Simulation summary

According to ωB97M-V/C-PCM//B3LYP-D4, Si-N bond breaking by aqueous N(CH$_3$)$_4$⁺/OH⁻ etchant in the Si nitride model cluster Si(NH$_2$)(OH)$_2$-NHSiH$_3$ (extra explicit H2O: 3, etchant: 1 mol/L, preassociated, mechanism: associative) (remark: this method missed its lab check) has a Gibbs energy of the reactant complex relative to the separated reactants (25 °C) of -14.6 kJ/mol, a Gibbs energy of the first transition state relative to the separated reactants (Si-O forms and H transfer, 25 °C) of 33.9 kJ/mol, a Gibbs energy of the first intermediate relative to the separated reactants (adduct, 25 °C) of 6.9 kJ/mol, a Gibbs energy of the second transition state relative to the separated reactants (2 H transfers, 25 °C) of 21.2 kJ/mol, a Gibbs energy of the second intermediate relative to the separated reactants (adduct, 25 °C) of -12.8 kJ/mol and a Gibbs energy of the third transition state relative to the separated reactants (Si-N breaks and 2 H transfers, 25 °C) of 52.6 kJ/mol.
According to LC-ωPBE-D3(BJ)/SMD//B3LYP-D4, Ge-H bond oxidation by aqueous ClO⁻ (SiGe cluster model GeH(SiH$_3$)$_2$-H) (one-step oxidation pathway at c$_{etchant}$ = 1 M, model with 3 additional explicit H₂O) (remark: this method missed its lab check) has a Gibbs energy of the reactant complex relative to the separated reactants (25 °C) of 32.0 kJ/mol, a Gibbs energy of the transition state relative to the separated reactants (Ge-O forms, H-O forms, Ge-H breaks and O-Cl breaks, 25 °C) of 153.6 kJ/mol and a Gibbs energy of the product complex relative to the separated reactants (25 °C) of -304.7 kJ/mol.
According to PBE0-D3(BJ)/SMD//B3LYP-D4, the cleavage of the Ti–O bond by H$_2$O$_2$ (O–O bond retained) in water for the Ti(OH)$_2$F-OTi(OH)$_3$ cluster model of TiO$_2$ (3 added explicit waters, c(etchant) = 1 mol/L, via initial addition of the new group to the metal) (remark: this method missed its lab check; includes the metal's uptake of water; the metal may hold too few waters; forms with a further bridge, which can be much lower, were left out) has a Gibbs energy of the reactant complex relative to the separated reactants (25 °C) of 0.0 kJ/mol, a Gibbs energy of the first transition state relative to the separated reactants (Ti-O forms and H transfer, 25 °C) of 18.5 kJ/mol, a Gibbs energy of the first intermediate relative to the separated reactants (with the bond whole and a new group other than water on the metal, 25 °C) of -19.2 kJ/mol, a Gibbs energy of the second transition state relative to the separated reactants (H transfer, 25 °C) of -19.0 kJ/mol, a Gibbs energy of the second intermediate relative to the separated reactants (with the bond whole and a new group other than water on the metal, 25 °C) of -39.2 kJ/mol and a Gibbs energy of the third transition state relative to the separated reactants (H transfer, 25 °C) of -12.9 kJ/mol.
According to LC-ωPBE-D3(BJ)/SMD//B3LYP-D4, the aqueous cleavage of the Si-O bond of Si(C(CH3)3)(CH3)2-OSiH3 (a cluster model of a silylated oxide or low-k film) by water (helped by H3PO4) (3 further explicit waters, etchant at 1 mol/L, direct path with no adduct) (remark: this method missed its lab check) has a Gibbs energy of the reactant complex relative to the separated reactants (25 °C) of 21.1 kJ/mol, a Gibbs energy of the transition state relative to the separated reactants (Si-O forms, Si-O breaks and 2 H transfers, 25 °C) of 124.6 kJ/mol and a Gibbs energy of the product complex relative to the separated reactants (25 °C) of 35.9 kJ/mol.